## low-density amorphous structure of InGaZnO$_4$ at 5.24 grams per cubic centimetre, In atom (bonded to 6 O; 3.47 Å from the defect) at an O vacancy holding one H (charge +1; as H on metal; the missing O was bonded to 1 Ga and 2 Zn; nearest metals Ga at 1.9 Å, Zn at 2.1 Å, Zn at 2.2 Å, Zn at 3.0 Å and Ga at 3.0 Å)
HSE06 on r2SCAN geometries results
remark: such values missed their lab check, which had only other elements; a learned potential made the glass; includes a lasting rearrangement of the glass
quadrupole coupling constant C_Q of ¹¹⁵In: 315 MHz